We ran DFT (r2SCAN) on rhombohedral La3Mg2Sb3O14 (R-3m) and found that its 5p orbital population per Sb atom (occupied states) is 1.1, its barycentre of the filled part of the Sb 5p band referenced to the valence band edge E_v is -4.13 eV, its 2p orbital population per O atom (occupied states) is 5.0 and its barycentre of the filled part of the O 2p band referenced to the valence band edge E_v is -1.63 eV.

When tetragonal La2ZrN2Te2 (I4/mmm) is calculated with DFT (r2SCAN), the 2p orbital population per N atom (occupied states) is 4.1, the barycentre of the filled part of the N 2p band referenced to the valence band edge E_v is -2.61 eV, the 5s orbital population per Te atom (occupied states) is 1.7, the barycentre of the filled part of the Te 5s band referenced to the valence band edge E_v is -10.62 eV, the 5p orbital population per Te atom (occupied states) is 4.5 and the barycentre of the filled part of the Te 5p band referenced to the valence band edge E_v is -2.19 eV.